First-principles data

trigonal Be1 Se1 Te1 Zn1 [P3m1], +1.5% (0001) biaxial strain, out-of-plane dimension fixed
functional: PBEsol
E_strain: 4.326 meV per atom
half-trace of the in-plane stress tensor (compression negative): 2.113 GPa

ZrTiC2 [P4/mmm]
functional: PBEsol
longitudinal acoustic velocity (polycrystalline average): 8.967 km/s
polycrystalline shear wave velocity: 5.436 km/s
Debye temperature from elastic constants: 793.9 K

rhombohedral In1 N4 Sc1 Y2 [R-3m]
functional: PBEsol
cell length a: 3.354 angstrom
cell length c: 32.17 angstrom
calculated density: 6.255 g/cm^3
average nearest-neighbor distance: 2.339 angstrom

defect chalcopyrite HgAl2S4
functional: PET-OMAD-S (machine-learned potential)
elastic stiffness c44: 30.74 GPa
Poisson's ratio (Voigt–Reuss–Hill average): 0.262
longitudinal acoustic velocity (polycrystalline average): 4.129 km/s
polycrystalline shear wave velocity: 2.345 km/s
Debye temperature from elastic constants: 276.5 K